Calculated properties

β-(In₀.₁₂₅Ga₀.₈₇₅)₂O₃/β-Al₀.₅In₀.₂₅Ga₁.₂₅O₃ heterojunction, strained to β-Al₀.₂₅In₀.₂₅Ga₁.₅O₃ (010) by a dielectric-dependent hybrid+SOC => conduction band discontinuity ΔEc (positive if higher in β-Al₀.₅In₀.₂₅Ga₁.₂₅O₃) 0.433 eV, calculated Eg(β-(In0.125Ga0.875)2O3) 4.79 eV, calculated Eg(β-Al₀.₅In₀.₂₅Ga₁.₂₅O₃) 5.11 eV
cubic TaC(100) grown on tetragonal AgYTe₂(001) by r2SCAN+rVV10 (remark: this method failed a lab check: work of separation) => separation work 0.686 J/m2
rhombohedral Ga₂O₃(011̄2)/cubic AlP(110) heterostructure by r2SCAN+rVV10 with HSE06 band edges => valence band discontinuity ΔEv (positive if higher in Ga₂O₃) -2.88 eV, conduction band discontinuity ΔEc (positive if higher in Ga₂O₃) -0.509 eV
trigonal CaMg₂N₂(0001) grown on rhombohedral CrGeTe₃(0001) by r2SCAN+rVV10 => separation work 0.590 J/m2, minimum atom–atom distance between film and substrate 3.09 angstrom, interface dipole (ID) -1.55 eV
TiSi₂(111) [Fddd] grown on cubic BaO(100) by r2SCAN+rVV10 (remark: this method failed a lab check: work of separation) => separation work 1.09 J/m2
AlAsSb (Sb content 75%)/GaPSb (Sb content 93.75%) heterojunction, strained to In₀.₈₇₅Al₀.₁₂₅As (001) by HSE06+SOC => conduction band discontinuity ΔEc (positive if higher in GaP₀.₀₆₂₅Sb₀.₉₃₇₅) -0.259 eV, valence band discontinuity ΔEv (positive if higher in AlAs₀.₂₅Sb₀.₇₅) -0.573 eV, calculated Eg(AlAs₀.₂₅Sb₀.₇₅) 1.47 eV, calculated Eg(GaP₀.₀₆₂₅Sb₀.₉₃₇₅) 0.642 eV
Mg₃Hf electrode on a-SiO₂ by r2SCAN with HSE06 band edges (remark: a learned potential made the glass; doubtful) => p-type barrier height 6.01 eV
trigonal Te(101̄0)/cubic K₂PtCl₆(111) heterostructure by r2SCAN+rVV10 with HSE06 band edges => valence band discontinuity ΔEv (positive if higher in Te) 2.64 eV, conduction band discontinuity ΔEc (positive if higher in Te) 0.123 eV
face-centered cubic Pd(100) grown on orthorhombic CsCuO(110) by r2SCAN+rVV10 => minimum atom–atom distance between film and substrate 3.10 angstrom, interface dipole (ID) 3.34 eV
Ti/Cd₂SeTe(110) contact by r2SCAN with HSE06 band edges (remark: this method failed a lab check: a barrier's change between two contacts on one III–V crystal; this method failed a lab check: a barrier's change between two nitrides or other such compounds on Si or Ge) => n-type barrier height -0.458 eV, p-type barrier height 1.55 eV
cubic CdF₂(111) grown on hexagonal WSe₂(0001) by r2SCAN+rVV10 => separation work 0.341 J/m2, minimum atom–atom distance between film and substrate 2.90 angstrom, interface dipole (ID) 0.309 eV
face-centered cubic Al(100)/tetragonal LaOF(001), lattice match 3 by r2SCAN+rVV10 with HSE06 band edges (remark: this method failed a lab check: a barrier's change between two metals on one substrate) => n-type barrier height 2.13 eV, p-type barrier height 4.26 eV
Fm-3m PbF2(110) on P42/mnm TiO2(110) by r2SCAN+rVV10 => separation work 0.808 J/m2, minimum atom–atom distance between film and substrate 1.91 angstrom, interface dipole (ID) -1.76 eV
TiNiAu (space group I4mm) by r2SCAN => calculated density 11.62 g/cc, energy above the convex hull of competing phases 8 meV atom⁻¹, E_coh per atom 4.72 eV per atom, DOS at EF 0.41 per eV per atom
cubic TiC(100) grown on tetragonal Ga₂AsP(100) [zincblende (110)], lattice match 3 by r2SCAN+rVV10 => minimum atom–atom distance between film and substrate 1.82 angstrom, interface dipole (ID) 0.0972 eV
fcc Cu(110)/rhombohedral InSe(0001), lattice match 2 by r2SCAN+rVV10 with HSE06 band edges (remark: this method failed a lab check: a barrier's change between two metals on one substrate) => n-type barrier height -0.223 eV, p-type barrier height 1.35 eV
Cu host with Ta solute by r2SCAN => slope of SFE versus solute concentration -0.376 mJ/m² per at.%, solute-free stacking fault energy 51.1 mJ/m², solute relaxation volume 7.86 Å^3
hexagonal CuAlO₂(101̄0) grown on cubic AlAs(100) by r2SCAN+rVV10 => separation work 0.970 J/m2, minimum atom–atom distance between film and substrate 1.79 angstrom, interface dipole (ID) -0.962 eV
P-6m2 LiPd(10-11) on I-4 BAsO4(100) by r2SCAN+rVV10 (remark: this method failed a lab check: work of separation) => separation work 1.92 J/m2
W/CdTe(110) contact by r2SCAN with HSE06 band edges (remark: this method failed a lab check: a barrier's change between two contacts on one III–V crystal; this method failed a lab check: a barrier's change between two nitrides or other such compounds on Si or Ge) => n-type barrier height -0.241 eV, p-type barrier height 1.48 eV; vs experimental value: W on CdTe: Schottky barrier for holes 1.05 eV
CaWN₃ (space group C2/m) by HSE06 => calculated direct band gap 1.47 eV
rutile-type RuO₂(101) grown on hexagonal Ru(101̄0), lattice match 2 by r2SCAN+rVV10 => separation work 3.47 J/m2, minimum atom–atom distance between film and substrate 2.09 angstrom, ΔΦ (RuO₂ relative to Ru) 0.598 eV
cubic KMgF₃(100)/kesterite-type Cu₂ZnSnS₄(001) heterostructure, lattice match 2 by r2SCAN+rVV10 with HSE06 band edges => valence band discontinuity ΔEv (positive if higher in KMgF₃) -3.98 eV, conduction band discontinuity ΔEc (positive if higher in KMgF₃) 4.49 eV
hexagonal Ti₂AlC(0001) grown on monoclinic YTaO₄(010) by r2SCAN+rVV10 (remark: this method failed a lab check: work of separation) => separation work 2.40 J/m2
P4/nmm PbBrF(001) on Fd-3m Ge(100), fit 4 by r2SCAN+rVV10 with HSE06 band edges => valence band discontinuity ΔEv (positive if higher in PbBrF) -2.93 eV, conduction band discontinuity ΔEc (positive if higher in PbBrF) -0.343 eV
CuPd(110)/ZrSiO₄(100) interface by r2SCAN+rVV10 (remark: this method failed a lab check: a work of adhesion's change between two substrates) => ideal work of separation (W_sep) 1.01 J/m2, work of adhesion (capped at twice the metal surface energy) 1.01 J/m2, contact angle θ 119 °
t-ZrO₂(001) grown on cubic AlP(100) by r2SCAN+rVV10 => minimum atom–atom distance between film and substrate 1.77 angstrom, interface dipole (ID) -1.62 eV
tetragonal CdZnTe₂(112) [zincblende (110)]/orthorhombic KAuO₂(010) heterostructure by r2SCAN+rVV10 with HSE06 band edges => valence band discontinuity ΔEv (positive if higher in CdZnTe₂) -0.393 eV, conduction band discontinuity ΔEc (positive if higher in CdZnTe₂) -1.76 eV
YFeSi (space group P4/nmm) by r2SCAN => magnetic moment per atom 0.87 μB/atom
cubic RbCl(100)/cubic InSb(100) heterostructure by r2SCAN+rVV10 with HSE06 band edges => valence band discontinuity ΔEv (positive if higher in RbCl) -3.67 eV, conduction band discontinuity ΔEc (positive if higher in RbCl) 2.53 eV
Sc₂NiAl₈ (space group P4/mmm) by r2SCAN => magnetic moment per atom 0.00 μB/atom
R32 Ni3Se2(01-12) on R-3m LaSb5O12(10-14) by r2SCAN+rVV10 => minimum atom–atom distance between film and substrate 1.79 angstrom, interface dipole (ID) 0.393 eV